DFT results

formula & symmetry & theory & reflectance (450 nm) [%] & reflectance (550 nm) [%] & reflectance (633 nm) [%] & reflectance (650 nm) [%] \\
\hline
Ca$_{2}$Sc$_{2}$Si$_{2}$O & I4/mmm, tetragonal & r²SCAN & 45 & 36 & 39 & 40 \\
TiMo$_{2}$Ge$_{6}$ & C222, orthorhombic & r²SCAN & 52 & 56 & 56 & 56 \\
Pd2RhSe6 & C2/m & r²SCAN+rVV10 & 52 & 53 & 52 & 52 \\
Rh$_{4}$Pt$_{3}$Cu & C2/m, monoclinic & r²SCAN & 73 & 77 & 79 & 79 \\
BaMg$_{2}$Ge$_{2}$ & I4/mmm, tetragonal & r²SCAN & 50 & 48 & 48 & 49 \\
Nd$_{3}$Ga & Pm$\bar{3}$m, cubic & r²SCAN & 57 & 68 & 64 & 64 \\
Ba$_{2}$AgZn & Amm2, orthorhombic & r²SCAN & 43 & 58 & 65 & 67 \\
TbTiGe & P4/nmm & r²SCAN & 49 & 45 & 47 & 46 \\
Ag$_{2}$AuSn$_{4}$ & C2/m, monoclinic & r²SCAN & 73 & 75 & 76 & 77 \\
MgSc$_{2}$S$_{3}$ & Pnma, orthorhombic & r²SCAN & 4 & 29 & 53 & 56 \\
AgZn$_{8}$ & C2/m, monoclinic & r²SCAN & 79 & 74 & 73 & 72 \\
TiTaP & Pnma, orthorhombic & r²SCAN & 52 & 55 & 56 & 56 \\
CoRh$_{2}$Zn & Fm$\bar{3}$m, cubic & r²SCAN & 61 & 63 & 67 & 66 \\
CaNi3Ge2 & P6/mmm & r²SCAN & 41 & 47 & 54 & 55 \\
Ca$_{3}$Mg$_{2}$ & P4/mbm, tetragonal & r²SCAN & 67 & 82 & 83 & 84 \\
Cu3Ga & Pm-3m & r²SCAN & 65 & 67 & 65 & 66 \\